Calculated properties

formula; space group; method; bulk modulus B [GPa]
Li2TaNbO6 (lithium tantalum niobium oxide); R3, No. 146; PBE; 111
BaSrLiReO6; F-43m, No. 216; LDA; 117